Calculated properties

1. alpha-platinum(IV) oxide (P-3m1): rev-vdW-DF2 mean electron effective mass 0.88 m_e
2. Cs1 F2 K1 (P4/mmm): PBEsol+D3(BJ) mean electron effective mass 0.48 m_e
3. Au4 Br1 Cl3 (Imm2): DFT (PBEsol) mean electron effective mass 0.17 m_e
4. zircon-type hafnium orthosilicate: DFT (r2SCAN) (remark: doubtful) mean electron effective mass 3.28 m_e
5. lutetium(III) oxide (R-3c): DFT (r2SCAN) mean electron effective mass 0.41 m_e
6. Al3 Ga2 In1 P6 (Cm): PW91 (remark: doubtful) mean electron effective mass 0.36 m_e
7. orthorhombic germanium(II) sulfide, two-dimensional crystal, 4L: rSCAN mean electron effective mass 1.54 m_e
8. Al1 Ga1 In2 O6 (R3): DFT (PBE) mean electron effective mass 0.23 m_e